BeMgSi2As4 [#121], lattice fixed to that of BeMgGe2As4 by r²SCAN+SOC → theoretical energy band gap 0.44 eV
LaCuOS (lanthanum copper oxysulfide) [#67] by TPSS → theoretical energy band gap 1.34 eV [experiment: LaCuOS (1111): band gap = 3.1 eV (p-type)]
ordered Cd0.5Hg0.5S [#122] by HSE06 hybrid DFT → theoretical energy band gap 1.24 eV
CdZn3S3Se [#160] by r2SCAN meta-GGA → theoretical energy band gap 2.00 eV
Ca2In3GaTe8 [Pm], +1.2% biaxial strain in the (010) plane by GW (G0W0 from r²SCAN) → theoretical energy band gap 1.67 eV
Pt2Cu2InSn [#107] by HSE06 hybrid DFT → theoretical energy band gap 0.00 eV
TaIr2Cu [#123] by SG4 → theoretical energy band gap 0.00 eV
Zn2ZrO4 [#74] by DFT-LDA → theoretical energy band gap 2.08 eV